Calculated properties

Compound & Functional & Remark & Activation barrier from the adsorbed reactant [eV] \\
\hline
SiFCH3* ⟶ SiCH3* + F* at the Si-terminated (011) facet of PtSi (lattice constants b < a < c) & rev-vdW-DF2 & this method missed its lab check & 0.42 \\
decomposition of adsorbed CH$_{2}$OH to adsorbed CH$_{2}$ and adsorbed OH on the Mo(321) surface & optB88-vdW//rev-vdW-DF2 & the same calculation in rev-vdW-DF2 missed its lab check & 0.22 \\
CH$_{3}$CNCH$_{2}$* → CH$_{2}$CNCH$_{2}$* + H* on Al/Rh-terminated RhAl(110) & r²SCAN+rVV10//rev-vdW-DF2 & the same calculation in rev-vdW-DF2 missed its lab check & 0.46 \\
the reaction CH2OH* → HCHO* + H* on Ni-terminated δ-Ni2Si(100) (axes b < a < c) & rev-vdW-DF2 & this method missed its lab check & 0.74 \\
CHNH(ads) → CH(ads) + NH(ads) on Si-terminated t-WSi$_{2}$(112) & rev-vdW-DF2 & this method missed its lab check; the surface itself rearranges & 0.84 \\
decomposition of adsorbed CHCHCCO to adsorbed CHCHC and adsorbed CO on the Ru(10$\bar{1}$5) surface & optB88-vdW//rev-vdW-DF2 & the same calculation in rev-vdW-DF2 missed its lab check & 0.58 \\
reaction Rh(EtCp)* → Rh(cyclo[C(CHCH3)CHCHCHCH])* + H* on Rh(211) & rev-vdW-DF2 & this method missed its lab check & 0.57 \\
reaction IrO(EtCp)* → Ir(EtCp)* + O* on Ir(111) & RPBE//rev-vdW-DF2 & - & 0.06 \\